Q: What does PET-OMat-S (machine-learned potential) give for Li2PbGeS3Se (Cm, monoclinic) (Cm atomic arrangement with 50% mixed pairs)?
A: The V/N is 22 Å3/atom.

Q: What does HSE06+D3 give for Sn2Pt3SSe9 (Cm)?
A: The V/N is 23 Å3/atom.